With r2SCAN with HSE06 band edges, we obtain for BaSi on Si(001), with segregated Er (remark: this method failed its lab check; 4f levels left out) a Schottky barrier to the conduction band of 0.19 eV and a Schottky barrier to the valence band of 0.93 eV.